Formula  Space group  Case  Functional  Remark  Classical barrier for electron capture at charge state +2 (configuration-coordinate diagram) [eV]  Electron capture barrier from Marcus theory (initial charge state +2) [eV]
rutile TiO2  #136  Re_Ti, spin state with total moment 1 μB for defect charge +2 and 2 μB for defect charge +1, metastable form of the defect at charge +1  DFT (r2SCAN)  depends on the cell's size; from an extrapolated curve; such barriers missed their lab check, and real ones can be far lower  0.00  0.00